Calculated properties

Task: estimate the MACE-MPA-0 (machine-learned potential) result for Pb3GeSi10 [R3m] (remark: without LO-TO splitting).
Answer: top zone-centre optical mode 416 cm⁻¹

Task: estimate the MACE-MPA-0 (machine-learned potential) result for CaMg3Ge8 [R-3m].
Answer: cell volume per atom 21.9 Å3/atom

Q: What does MACE-MPA-0 (machine-learned potential) give for MgIr2Sn2 [P-3m1]?
A: The bulk modulus is 117 GPa.

Q: What does LDA give for LiZn2AlO4 [I-42m]?
A: The theoretical lowest direct band-gap energy E_dir is 2.482 eV.